| crystal | system | functional | remark | quadrupole coupling C_Q of ⁶⁷Zn [MHz] |
|---|---|---|---|---|
| amorphous form of InGaZnO$_4$ | Zn atom (bonded to 4 O; 3.99 Å from the defect) at an O vacancy (charge +2; the missing O was bonded to 1 Ga and 2 Zn; nearest metals Zn at 2.0 Å, Zn at 2.0 Å, Ga at 2.6 Å, Ga at 2.9 Å and In at 3.7 Å) | LAK on r2SCAN geometries | such values missed their lab check; a learned potential made the glass; includes a lasting rearrangement of the glass | -16.8 |